Q: What does r2SCAN meta-GGA give for the Pt-Cu-Zn-Al compound PtCuZnAl in #216 (remark: metallic, and in good metals electrons carry most of the heat)?
A: The B/G is 4.64, the compressional wave velocity is 4.50 km/s, the S-wave velocity VS is 1.84 km/s, the Debye sound velocity vD is 2.08 km/s, the Debye temperature is 260 K and the minimum lattice thermal conductivity κ_min is 0.80 W/(m·K).

Task: estimate the r²SCAN+U result for the sodium barium chromium oxide Na₂BaCrO₄ in #121.
Answer: calculated minimum direct energy gap 2.44 eV

Q: What does r2SCAN meta-GGA give for BeP₂ (beryllium diphosphide) in #92?
A: The B/G is 1.33, the compressional wave velocity is 8.56 km/s, the S-wave velocity VS is 5.25 km/s, the Debye sound velocity vD is 5.79 km/s, the Debye temperature is 679 K and the minimum lattice thermal conductivity κ_min is 1.6 W/(m·K).

Task: estimate the r2SCAN meta-GGA result for the lead manganese indium sulfide PbMnIn₄S₈ in #160.
Answer: average Pb Bader charge 1.04 e, average Mn Bader charge 1.29 e, average In Bader charge 1.42 e and average S Bader charge -1.00 e